Simulation summary

Task: estimate the DFT-HSE06 result for In on Hf's site next to N on O's site in monoclinic HfO2 in P21/c (charge +1, spin 1/2, on the O site with 3 Hf at a mean 2.08 Å, about C1 symmetry, nucleus: O with 3 Hf at 2.05 to 2.11 Å, 2.7 Å from the atom with the most spin).
Answer: ¹⁷O hyperfine coupling (A_xx + A_yy + A_zz)/3 -9.32 MHz, ¹⁷O dipolar hyperfine coupling T (A∥ = a_iso + 2T) -4.93 MHz, ¹⁷O NQCC -0.97 MHz, asymmetry parameter η 0.61, Voronoi atomic spin population ρ 0.027 electrons and l = 0 projected spin population in the atom's PAW sphere 0.001 electrons